First-principles data

crystal, system, functional, "shortest Cu–As separation, defect charge +1 [angstrom]"
B3 aluminum arsenide, interstitial Cu atom (Cuᵢ), DD-RSH-CAM, 2.48